Simulation summary

## bare W(110), reaction Hf(NMe2)4 → C8H23HfN4* + H* (by C-H scission; Hf(NMe2)4 = tetrakis(dimethylamido)hafnium) at a full inhibitor layer of aniline (bound by aniline → C6H6N* + ½ H2; 2.0 per nm²), less one molecule per cell,, 1.48 nm² cell
r²SCAN+rVV10 results
remark: not checked against measurements; an unconfirmed saddle
transition-state energy (relative to the separated reactants): -2.09 eV
activation barrier (from the adsorbed state): 0.41 eV
shift of the transition-state energy by the inhibitor (inhibited less uninhibited surface, each at its best site): 1.53 eV

## Si(001)-(2×1) slab with the remaining surface sites passivated by hydrogen, band of the antisymmetric deformation of SiH3 bonded to Ge (4 modes per cell) at the reacting site after the step Si2H6(g) → SiH3* + SiH3* (at neighbouring atoms of two dimers in one row (bare Ge and bare Ge)), 2.4 nm² surface cell
GGA-PBEsol results
remark: the product may have lower forms
harmonic wavenumber (intensity-weighted mean): 882 cm-1

## a-Si₃N₄ surface bearing 4.3 NH₂ groups and 4.3 NH groups per nm², reaction RuO4 → RuO4* (in which the surface's Si-N bond parts) at a full inhibitor layer of trichloro(propyl)silane (bound by Si(nPr)Cl3 + H* → SiC3H7Cl2* + HCl; 2.6 per nm²), surface cell area 1.16 nm²
rev-vdW-DF2//r²SCAN+rVV10 results
remark: not checked against measurements; from a constrained structure, not a true saddle; its edge-sharing tetrahedra may be unusually reactive; its electronic state is in doubt; one patch of a glass that a learned potential made; the slab has a lower form
transition-state energy (relative to the separated reactants): 3.71 eV
activation barrier (from the adsorbed state): 4.06 eV
shift of the transition-state energy by the inhibitor (inhibited less uninhibited surface, each at its best site): 3.38 eV

## cubic Al₃Sc (space group Pm3̄m), freestanding 0.71-nm-thick (111)-oriented thin film, 3 layers of atoms, upper face decorated with ordered oxygen adatoms at an areal density of 3.5 nm⁻²
PBEsol on rescaled r²SCAN geometries results
density of states at the Fermi level (per atom of the conductor): 0.567 states/(eV atom)

## cubic PtAl (space group P2₁3), unsupported nanowire of diameter 1.5 nm with its axis along [110], made, wire stoichiometry Al₄₂Pt₄₂, 84 atoms in the 1D unit cell, temperature 300 K, axial current flow
PBEsol on rescaled r²SCAN geometries results
remark: not checked against measurements; functionals differ widely on its moments; the k-mesh may miscount a channel
ballistic conductance: 4.29 G₀
ballistic conductance per cross-sectional area: 0.189 ×10¹⁵ S/m²
ratio to the bulk's ballistic conductance per area: 0.933
ratio to the bulk's conductivity (at the same constant relaxation time): 0.377

## Ta(NMe2)5 adsorbed on a free monolayer of WSe2, molecular adsorbate, areal density 0.66 nm⁻²
r²SCAN+rVV10 results
net Bader charge on the adsorbate: -0.01 e
vacuum level shift on adsorption: -0.36 eV

## an isolated pair of neutral Cl and Cr atoms, lowest electronic state found, relative to the separate atoms
scalar-relativistic PBE0 results
remark: not checked against measurements
interaction energy (1.8 Å apart): -2.040 eV
interaction energy (2 Å apart): -3.504 eV

## the gas-phase reaction InCp + H2O → In(OH) + CpH
transition-state theory on CCSD(T)//PBE0-D3(BJ) results
remark: not checked against measurements; the barrier from the reactants' complex may be much higher
log10 of the rate per molecule in s⁻¹ under 100 Pa of the co-reactant (200 °C): -4.9
log10 of the rate per molecule in s⁻¹ under 100 Pa of the co-reactant (300 °C): -3.5
log10 of the rate per molecule in s⁻¹ under 100 Pa of the co-reactant (400 °C): -2.4

## MoOF₂ adsorbed on Mo(110) with an O precoverage of 10.7 nm⁻², supercell area of 1.12 nm²
RPBE//rev-vdW-DF2 results
remark: the same calculation in rev-vdW-DF2 missed its lab check on clean surfaces; the layer rearranges into a higher form than its reference, and a lower one may exist; an adsorbed state may be short-lived; the layer has a lower arrangement that the search missed
adsorption energy (negative if bound): -1.57 eV
change in adsorption energy from the clean surface (positive if weaker): 1.52 eV

## CH4 adsorbed on bare Cu(111), coverage 1.14 per nm², intact
RPA@PBEsol//r²SCAN+rVV10 results
remark: this method missed its lab check
adsorption energy (negative if bound): -0.05 eV

## 4H-SiC, Zr-for-C substitution, polytype 4H, site C(k), defect charge +1, unpaired electrons: 1, Zr off-site after relaxation
r²SCAN results
displacement of Zr from the lattice site: 0.97 Å

## elementary step cyclo[C(CHCH₃)CCHCHCH]* → cyclo[C(CHCH₂)CCHCHCH]* + H* on the Ru(101̄5) surface
optB88-vdW//rev-vdW-DF2 results
remark: the same calculation in rev-vdW-DF2 missed its lab check
activation barrier from the adsorbed reactant: 0.41 eV

## gaseous B2(OH)4, name: tetrahydroxydiboron
r²SCAN-D4//ωB97X-D3(BJ) results
remark: this method's mean absolute error is over its lab check's limit
vertical ionization energy: 10.37 eV

## monoclinic (P21/c) Hf0.5Zr0.5O2 with La on 6.25% of the cation sites and compensating vacancies on 1.56% of the O sites, clamped to the polar phase's (001) plane at +2% biaxial strain, in its own lowest orientation, one quasi-random Hf15Zr15La2O63 cell
LDA results
remark: not checked against measurements
mean static permittivity (at fixed strain): 19.3
static permittivity normal to the film (at fixed strain, with its long axis in the film's plane and its twofold axis in the film's plane): 22.1
mean optical permittivity: 5.09
lowest principal static permittivity (at fixed strain): 16.3
middle principal static permittivity (at fixed strain): 19.4
highest principal static permittivity (at fixed strain): 22.2

## the reaction IrH(PF3)4(g) + 1/2 Si2Cl6(g) + H2(g) → IrSi(s) + 4 PF3(g) + 3 HCl(g)
r²SCAN+rVV10//rev-vdW-DF2 results
remark: this method missed its lab check, putting depositions too far uphill
electronic reaction energy: 3.88 eV
reaction free energy with each gas at 1 bar (200 °C): 0.25 eV
reaction free energy with each gas at 1 bar (300 °C): -0.44 eV
reaction free energy with each gas at 1 bar (400 °C): -1.12 eV

## OH adlayer on the Si-terminated NiSi₂(111) surface, supercell area of 1.15 nm²
r²SCAN+rVV10//rev-vdW-DF2 results
remark: not checked against measurements
mean formation energy per adsorbate (0.9 per nm², against H2O(g) and H2(g)): -1.29 eV
mean formation energy per adsorbate (3.5 per nm², against H2O(g) and H2(g)): -1.26 eV
mean formation energy per adsorbate (5.2 per nm², against H2O(g) and H2(g)): -1.20 eV
mean formation energy per adsorbate (7.8 per nm², against H2O(g) and H2(g)): -1.15 eV